Calculated properties

HfZrO4 [Pc], Ti on Hf's site next to interstitial H, polar orthorhombic phase, Hf and Zr in alternate (001) planes, charge -2, spin 1/2, about C1 symmetry, nucleus: Zr with 7 O at 2.05 to 2.25 Å, 3.42 Å from the atom with the most spin
functional: DD-PBE0 on HSE06 geometries
remark: hardly checked against measurements for such a metal; the isotropic part is numerically unsure by about 3 MHz; the isotropic part lacks core polarization
⁹¹Zr Fermi contact term A_iso: -3.88 MHz

monoclinic ZrO2, Cl–C complex (ClO–CO), charge 0, spin 1/2, on the O site with 4 Zr at a mean 2.21 Å and the O site with 3 Zr at a mean 2.09 Å, about C1 symmetry, nucleus: Zr with 6 O at 2.09 to 2.23 Å, 1 C at 2.27 Å and 1 Cl at 3.24 Å, 2.27 Å from the atom with the most spin
functional: PBEsol on HSE06 geometries
remark: this charge is never the stable one; the isotropic part is numerically unsure by about 3 MHz; the isotropic part lacks core polarization
⁹¹Zr Fermi contact term A_iso: 5.46 MHz

ZrSiO4 [I41/amd, tetragonal], N at the O position (NO), charge +2, spin 1/2, about C1 symmetry, nucleus: Zr with 8 O at 2.04 to 2.53 Å, 3.43 Å from the atom with the most spin
functional: r2SCAN on HSE06 geometries
remark: a lower, rearranged state exists; the isotropic part is numerically unsure by about 3 MHz; the isotropic part lacks core polarization; in a test radical the isotropic part was over 25% off the all-electron value
⁹¹Zr Fermi contact term A_iso: -3.40 MHz